{"compound": "Tl3BO3", "space_group": "P63/m", "method": "DFT-r2SCAN", "shear modulus μ [GPa]": 13, "Young's modulus of elasticity [GPa]": 33}
{"compound": "Sc5Te4(1 1 0) slab", "space_group": "I4/m, tetragonal", "method": "RPBE", "remark": "on (110), next to Sc", "activation barrier E_a for CO2(ads) dissociation calculated with the RPBE functional [eV]": 1.06}
{"compound": "sodium bismuth disulfide", "space_group": "R-3m, rhombohedral", "method": "r²SCAN+rVV10", "V/N [Å^3/atom]": 23.4}
{"compound": "BaPd5Sn3(0 1 0) slab", "space_group": "Cmcm, orthorhombic", "method": "DFT-r2SCAN", "work function [eV]": 3.68}